Simulation summary

4H-SiC (P63mc), S on C's site next to interstitial F, in its lowest form at each charge
functional: HSE06
remark: not checked against measurements
change in formation energy at a hydrostatic volume change of -1.5% (charge -1, Fermi level at the valence band top): 402 meV
change in formation energy at a hydrostatic volume change of +1.5% (charge -1, Fermi level at the valence band top): -393 meV
change in formation energy at +2% biaxial strain in the (001) plane (charge -1, Fermi level at the valence band top): -1080 meV
change in formation energy at -1% strain under uniaxial stress along [100] in the most favourable orientation (charge -1, Fermi level at the valence band top): 101 meV
change in formation energy at +1% strain under uniaxial stress along [100] in the most favourable orientation (charge -1, Fermi level at the valence band top): -245 meV

wurtzite GaN (P63mc), Os on Ga's site, in its lowest form at each charge
functional: HSE06
remark: not checked against measurements
change in formation energy at a hydrostatic volume change of -1.5% (charge +2, Fermi level at the valence band top): 93 meV
change in formation energy at a hydrostatic volume change of +1.5% (charge +2, Fermi level at the valence band top): -90 meV
change in formation energy at -2% biaxial strain in the (001) plane (charge +2, Fermi level at the valence band top): 366 meV
change in formation energy at +2% biaxial strain in the (001) plane (charge +2, Fermi level at the valence band top): -86 meV
change in formation energy at -1% strain under uniaxial stress along [100] in the most favourable orientation (charge +2, Fermi level at the valence band top): 132 meV
change in formation energy at +1% strain under uniaxial stress along [100] in the most favourable orientation (charge +2, Fermi level at the valence band top): 5 meV

beta-silicon nitride (No. 176), magnesium–aluminum complex (MgSi–AlSi), energetically preferred configuration in each charge state
functional: HSE06
remark: not checked against measurements
change in formation energy at a hydrostatic volume change of -1.5% (charge -1, Fermi level at the valence band top): 260 meV
change in formation energy at a hydrostatic volume change of +1.5% (charge -1, Fermi level at the valence band top): -269 meV
change in formation energy at -2% biaxial strain in the (001) plane (charge -1, Fermi level at the valence band top): 658 meV
change in formation energy at +2% biaxial strain in the (001) plane (charge -1, Fermi level at the valence band top): -831 meV
change in formation energy at -1% strain under uniaxial stress along [100] in the most favourable orientation (charge -1, Fermi level at the valence band top): 60 meV
change in formation energy at +1% strain under uniaxial stress along [100] in the most favourable orientation (charge -1, Fermi level at the valence band top): -170 meV

monoclinic hafnium oxide (No. 14), scandium–niobium complex (ScHf–NbHf), energetically preferred configuration in each charge state
functional: HSE06
remark: the supercell may bias an open shell's anisotropy; not checked against measurements
change in formation energy at a hydrostatic volume change of -1.5% (charge +1, Fermi level at the valence band top): -59 meV
change in formation energy at a hydrostatic volume change of +1.5% (charge +1, Fermi level at the valence band top): 48 meV
change in formation energy at -2% biaxial strain in the (001) plane (charge +1, Fermi level at the valence band top): -213 meV
change in formation energy at +2% biaxial strain in the (001) plane (charge +1, Fermi level at the valence band top): 100 meV
change in formation energy at -1% strain under uniaxial stress along [100] (charge +1, Fermi level at the valence band top): -26 meV
change in formation energy at +1% strain under uniaxial stress along [100] (charge +1, Fermi level at the valence band top): 22 meV

diamond cubic silicon (No. 227), platinum–aluminum complex (PtSi–AlSi), energetically preferred configuration in each charge state
functional: HSE06
change in formation energy at a hydrostatic volume change of -1.5% (charge 0): 30 meV
change in formation energy at a hydrostatic volume change of +1.5% (charge 0): -30 meV
change in formation energy at -2% biaxial strain in the (001) plane in the most favourable orientation (charge 0): -63 meV
change in formation energy at +2% biaxial strain in the (001) plane in the most favourable orientation (charge 0): -146 meV
change in formation energy at -1% strain under uniaxial stress along [110] in the most favourable orientation (charge 0): -27 meV
change in formation energy at +1% strain under uniaxial stress along [110] in the most favourable orientation (charge 0): -85 meV

ordered Hf₀.₅Zr₀.₅O₂ (No. 7), tungsten–lanthanum complex (WHf–LaHf), ordered alloy, lowest-energy configuration for each charge state
functional: HSE06
remark: not checked against measurements
change in formation energy at a hydrostatic volume change of -1.5% (charge +1, Fermi level at the valence band top): 189 meV
change in formation energy at -2% biaxial strain in the (001) plane (charge +1, Fermi level at the valence band top): 362 meV
change in formation energy at -1% strain under uniaxial stress along [100] (charge +1, Fermi level at the valence band top): 84 meV
change in formation energy at +1% strain under uniaxial stress along [100] (charge +1, Fermi level at the valence band top): -100 meV